Task: estimate the ωB97M-V//PBE0-D3(BJ) result for the gas-phase reaction [ZnMe(OMe)]2 → 2 ZnMe(OMe) (remark: not checked against measurements).
Answer: G(products) − G(reactants) at 700 K and 1 bar 31 kJ/mol